Ga6Al2N3As5 (P1), O substituting for N (site 2 of 3), 1 in 6 by SevenNet-0 (machine-learned potential) -> substitution energy -2.56 eV
MnCaCsCl$_{6}$ (#5) by DFT-PBEsol (remark: doubtful) -> hole effective mass (harmonic mean over directions) 8.770 mₑ
FePd6Al (P4/mmm), neutral Pd-on-Al antisite, 32-atom cell, from the pure elements by DFT-PBEsol -> defect formation enthalpy ΔH$_{f}$ 2.27 eV
CdBa$_{2}$ (#139), (110) surface, slab thickness = 17.8 Å by PBEsol+SOC -> workfunction 2.57 eV